Computed values

According to MACE-MPA-0 (machine-learned potential), chalcopyrite CdGeP2 (space group I-42d) (remark: without LO-TO splitting) has a highest zone-center phonon frequency of 321 cm-1. According to PBEsol, Zn2ZrO4 (space group Imma) has a mean electron effective mass of 0.33 m_e. At the SG4 level, ScB4N5 (space group I-4m2) (using the AlB4N5 cell parameters) shows a lowest optical phonon at the zone centre (negative if imaginary) of -103.6 cm⁻¹. According to r²SCAN, Mg2CdZn3O6 (space group P3m1) has a hole mass (harmonic mean over directions) of 1.176 m_e. At the PBEsol level, ScCuZnAl (space group F-43m) shows a bulk modulus of 107 GPa. At the optB88-vdW level, SrCa2Se3 (space group P-3m1) shows a formation energy of -2.31 eV/atom. At the PBEsol level, TiSn3O8 (space group C222) shows a bulk modulus of 164 GPa. At the HSE06 level, CdY2SiO6 (space group R-3) (using the CdLa2SiO6 cell parameters) shows a calculated band gap of 4.69 eV. At the r²SCAN+D3(BJ) level, Ga2SeS (space group P3m1) shows a volume of 23.0 Å³/atom. According to HISS+SOC, In6AlAs6Sb (space group R3m) (at 2 GPa) has a volume of 27.1 Å³/atom. At the PBEsol level, TaAu3Al2 (space group P4/mmm) (remark: without LO-TO splitting) shows a highest zone-center phonon frequency of 265 cm-1. According to LDA, Al6P5As (space group Pmm2) has a volume of 20.5 Å³/atom.